tetragonal Zr2Ga [No. 140] by MACE-MPA-0 (machine-learned potential) → min. optical phonon freq. at Γ (imag. as negative) 73.29 cm-1